Computed values

Crystal & Symmetry & Theory & E_form [eV per atom] \\
\hline
BaPbHfZrO6 & Pmmm & MACE-MPA-0 (machine-learned potential) & -3.04 \\